Formula	Symmetry	Functional	Plasma energy of the free electrons [eV]
Ta5W3	P4/mmm	r2SCAN+rVV10, from the optical spectrum	6.98